Within HSE06 on r2SCAN geometries, a Ga atom (bonded to 4 O; to 5 O without the defect; 2.42 Å from the defect) at an O vacancy holding one H (charge -1; as H on metal; the missing O was bonded to 3 Ga and 1 Zn; nearest metals Ga at 2.0 Å, Ga at 2.2 Å, Ga at 2.4 Å, Zn at 2.4 Å and Ga at 3.0 Å) in amorphous phase of In-Ga-Zn-O with 1:3:2 cation stoichiometry (remark: such values missed their lab check; a learned potential made the glass; it may ionize in a larger cell; metals trap two of the electrons, and in HSE06 such forms are almost never as stable as charge +1; includes a lasting rearrangement of the glass) is found to have a gallium-71 quadrupolar coupling C_Q of -21.0 MHz.
A Ga atom (bonded to 4 O; to 5 O without the defect; 2.35 Å from the defect) at an O vacancy holding two H (charge 0; as two H on metals; the missing O was bonded to 1 Ga and 3 Zn; nearest metals Zn at 1.7 Å, Zn at 1.9 Å, Zn at 1.9 Å, Ga at 2.4 Å and In at 3.5 Å) in amorphous phase of In-Ga-Zn-O with 1:2:1 cation stoichiometry was studied in r2SCAN (remark: such values missed their lab check; a learned potential made the glass; includes a lasting rearrangement of the glass), where its gallium-71 quadrupolar coupling C_Q equals 23.0 MHz and its asymmetry η_Q of the quadrupole coupling tensor equals 0.68.
Within LAK on r2SCAN geometries, a Ga atom (bonded to 4 O at 1.85 to 1.96 Å) in In-Ga-O in the amorphous phase (In:Ga at. ratio 1:5) (pristine structure from quench run 2) (remark: such values missed their lab check; a learned potential made the glass) is found to have a gallium-71 quadrupolar coupling C_Q of 27.9 MHz.
Within r2SCAN, a Ga atom (bonded to 4 O; 2.81 Å from the defect) at an O vacancy holding one H (charge -1; as H on metal; the missing O was bonded to 2 In and 1 Zn; nearest metals In at 2.0 Å, In at 2.1 Å, Zn at 2.4 Å, Ga at 2.8 Å and Ga at 2.9 Å) in amorphous InGaZnO4 (remark: such values missed their lab check; a learned potential made the glass; metals trap two of the electrons, and in HSE06 such forms are almost never as stable as charge +1) is found to have a gallium-71 quadrupolar coupling C_Q of -18.9 MHz and an asymmetry η_Q of the quadrupole coupling tensor of 0.60.
Within r2SCAN, a Ga atom (with a share of the trapped electrons; neighbours O at 1.80, 1.81 and 1.83 Å; nearest metal Zn at 3.08 Å; 2.48 Å from the defect) at an O vacancy (charge 0; the missing O was bonded to 1 Ga and 3 Zn; nearest metals Zn at 1.4 Å, Zn at 1.6 Å, Zn at 2.0 Å, Ga at 2.5 Å and Zn at 2.9 Å) in amorphous phase of In-Ga-Zn-O with 1:3:6 cation stoichiometry (remark: such values missed their lab check; a learned potential made the glass) is found to have a gallium-71 quadrupolar coupling C_Q of 55.9 MHz and an asymmetry η_Q of the quadrupole coupling tensor of 0.26.
Within r2SCAN, a Ga atom (bonded to 5 O; 2.40 Å from the defect) at interstitial H (charge -1; as a hydroxyl; nearest metals Zn at 2.4 Å, Ga at 2.4 Å, Ga at 2.9 Å, Ga at 3.1 Å and Ga at 3.6 Å) in amorphous Ga-Zn oxide (Ga:Zn = 5:1) (remark: such values missed their lab check; a learned potential made the glass; metals trap two of the electrons, and in HSE06 such forms are almost never as stable as charge +1; includes a lasting rearrangement of the glass) is found to have a gallium-71 quadrupolar coupling C_Q of -10.1 MHz and an asymmetry η_Q of the quadrupole coupling tensor of 0.57.
A Ga atom (bonded to 4 O at 1.81 to 1.89 Å) in In-Ga-O in the amorphous phase (In:Ga at. ratio 1:2) (pristine structure from quench run 1) was studied in r2SCAN with semicore states (remark: such values missed their lab check; a learned potential made the glass), where its gallium-71 quadrupolar coupling C_Q equals -16.7 MHz.
Within LAK on r2SCAN geometries, a Ga atom (bonded to 5 O; 2.56 Å from the defect) at interstitial H (charge -1; as H on metal; nearest metals Zn at 1.6 Å, Ga at 2.6 Å, Ga at 2.7 Å, Ga at 3.1 Å and Ga at 3.1 Å) in amorphous phase of In-Ga-Zn-O with 2:3:1 cation stoichiometry (remark: such values missed their lab check; a learned potential made the glass; usually not the lowest form at this charge) is found to have a gallium-71 quadrupolar coupling C_Q of -17.6 MHz.
Within LAK on r2SCAN geometries, a Ga atom (bonded to 4 O; to 5 O without the defect; 3.86 Å from the defect) at interstitial H (charge -1; as H on metal; nearest metals Ga at 1.6 Å, Ga at 2.5 Å, Ga at 2.6 Å, Ga at 2.8 Å and Ga at 3.7 Å) in amorphous Ga2O3 (remark: such values missed their lab check; a learned potential made the glass; usually not the lowest form at this charge; includes a lasting rearrangement of the glass) is found to have a gallium-71 quadrupolar coupling C_Q of 9.9 MHz.
Within LAK on r2SCAN geometries, a Ga atom (bonded to 4 O; 3.07 Å from the defect) at an O vacancy (charge +2; the missing O was bonded to 2 In and 1 Ga; nearest metals In at 2.2 Å, In at 2.4 Å, Ga at 2.8 Å, Ga at 3.1 Å and Ga at 3.4 Å) in In-Ga-O in the amorphous phase (In:Ga at. ratio 1:1) (remark: such values missed their lab check; a learned potential made the glass; includes a lasting rearrangement of the glass) is found to have a gallium-71 quadrupolar coupling C_Q of 17.2 MHz.
Within r2SCAN, a Ga atom (bonded to 4 O at 1.79 to 1.88 Å) in amorphous phase of In-Ga-Zn-O with 2:2:1 cation stoichiometry (pristine structure from quench run 4) (remark: such values missed their lab check; a learned potential made the glass; the sign means little, as η is near 1) is found to have a gallium-71 quadrupolar coupling C_Q of -16.7 MHz and an asymmetry η_Q of the quadrupole coupling tensor of 0.97.
Within LAK on r2SCAN geometries, a Ga atom (bonded to 4 O at 1.81 to 1.91 Å) in amorphous phase of In-Ga-Zn-O with 2:1:1 cation stoichiometry (pristine structure from quench run 1) (remark: such values missed their lab check; a learned potential made the glass) is found to have a gallium-71 quadrupolar coupling C_Q of 16.9 MHz.
Within HSE06 on r2SCAN geometries, a Ga atom (bonded to 5 O; to 6 O without the defect; 2.17 Å from the defect) at an O vacancy holding one H (charge +1; as H on metal; the missing O was bonded to 3 Ga; nearest metals Ga at 1.8 Å, Ga at 2.0 Å, Ga at 2.2 Å, Ga at 3.1 Å and Zn at 3.1 Å) in amorphous phase of In-Ga-Zn-O with 1:4:1 cation stoichiometry (remark: such values missed their lab check; a learned potential made the glass) is found to have a gallium-71 quadrupolar coupling C_Q of -21.8 MHz.
A Ga atom (neighbours O at 1.83, 1.83 and 1.87 Å; H at 1.61 Å; nearest metal Zn at 2.89 Å; 1.61 Å from the defect) at interstitial H (charge -1; as H on metal; nearest metals Ga at 1.6 Å, Zn at 2.0 Å, Zn at 2.8 Å, Zn at 2.9 Å and Zn at 3.1 Å) in Ga-Zn-O in the amorphous phase (Ga:Zn at. ratio 1:5) was studied in LAK on r2SCAN geometries (remark: such values missed their lab check; a learned potential made the glass; usually not the lowest form at this charge; includes a lasting rearrangement of the glass), where its gallium-71 quadrupolar coupling C_Q equals 11.4 MHz and its asymmetry η_Q of the quadrupole coupling tensor equals 0.55.
Within r2SCAN, a Ga atom (bonded to 4 O; 3.02 Å from the defect) at an O vacancy (charge 0; the missing O was bonded to 3 In; nearest metals In at 1.6 Å, In at 2.0 Å, In at 2.2 Å, Ga at 3.0 Å and Zn at 3.2 Å) in amorphous phase of In-Ga-Zn-O with 4:2:3 cation stoichiometry (remark: such values missed their lab check; a learned potential made the glass) is found to have a gallium-71 quadrupolar coupling C_Q of 9.5 MHz and an asymmetry η_Q of the quadrupole coupling tensor of 0.56.
Within r2SCAN, a Ga atom (bonded to 5 O; 2.38 Å from the defect) at an O vacancy (charge 0; the missing O was bonded to 2 In and 1 Ga; nearest metals In at 1.7 Å, In at 2.3 Å, Ga at 2.4 Å, Ga at 3.1 Å and Zn at 3.5 Å) in amorphous phase of In-Ga-Zn-O with 3:1:2 cation stoichiometry (remark: such values missed their lab check; a learned potential made the glass; it may ionize in a larger cell) is found to have a gallium-71 quadrupolar coupling C_Q of 20.2 MHz and an asymmetry η_Q of the quadrupole coupling tensor of 0.77.